First-principles data

According to PW91, LuCo3B2 (P6/mmm) has an electronic density of states near the Fermi level (within about 0.2 eV) of 0.512 states/eV per atom.
At the DFT (PBEsol) level, SbZn3 (Pm-3m) (on the lattice of TiZn3) shows an electronic density of states near the Fermi level (within about 0.2 eV) of 0.302 states/eV per atom.
At the DFT (PBEsol) level, Al3Ta3C4 (P-3m1) (at 5 gigapascals) shows an electronic density of states near the Fermi level (within about 0.2 eV) of 0.636 states/eV per atom.
According to DFT (PBEsol), Mg3CuO4 (Pm-3m) ((001) biaxial strain, ε = -0.5%) has an electronic density of states near the Fermi level (within about 0.2 eV) of 0.170 states/eV per atom, an elastic strain energy of 0.599 meV/atom and a mean biaxial stress (tension positive) of -1.663 GPa.